Simulation summary

aminated (001)-oriented monoclinic HfO<sub>2</sub> with surface densities of 3.8 nm⁻² for bridging NH<sub>2</sub> and 3.8 nm⁻² for bridging OH, surface Hf atom (bonded to 5 O and N, and to Cl of the adsorbate; 1.3 Å below the adsorbate-free surface's top heavy atom; one of 2 alike) beside intact adsorbed HfCl4, coverage 0.95 per nm² / r2SCAN on r2SCAN+rVV10 geometries (remark: the surface is metastable, as it has a lower form) / ground-state Bader charge of Hf 2.59 e / Hf Bader charge (core-hole state, incl. hole charge) 2.72 e / range of initial-state Hf 4f7/2 core-level shifts among like atoms (max − min) 0.35 eV
cobalt (Co) in P6<sub>3</sub>/mmc, #194, cleavage through a sheet of Hf on Co sites in the (0001) plane, 4.78 Hf per nm² or 1 per 4 primitive cells of the plane, neutral cell, cut between atomic planes 1.98 Å apart, with Hf in the crystal before cleaving / PBEsol / partial charge on hafnium from Bader analysis 1.27 e / shortest Hf-Co interatomic distance 2.457 Å / magnetic moment on the Hf atom 0.40 Bohr magnetons / elongation along the sheet normal 0.23 Å